DFT results

## PdPtGe (P63mc), (10-10) surface, 10.6 Å film
r²SCAN+SOC results
work function: 4.8 eV

## RbNbOBr4 (C2), Sr substituting for Rb, 1 in 4
HSE06+D3(BJ) results
substitution energy: -1.6 eV